Calculated properties

MgO [Fm-3m], Cl on O's site, charge +1, no free-carrier scattering, 1e20 defects/cm³ | r²SCAN + T-matrix and Boltzmann transport (remark: this method missed its lab check on dopants that give free carriers; the defect's scattering is probably a little low) | phonon thermal conductivity at 200 K 66.8 W m⁻¹ K⁻¹ | phonon thermal conductivity at 400 K 32.6 W m⁻¹ K⁻¹ | phonon thermal conductivity at 600 K 21.4 W m⁻¹ K⁻¹
electron-attachment-induced fragmentation of vapor-phase SeOF2 into SeF2⁻ and neutral O | r²SCAN-D4//ωB97X-D3(BJ) (remark: not checked against measurements) | Eth (thermochemical, 0 K) 2.53 eV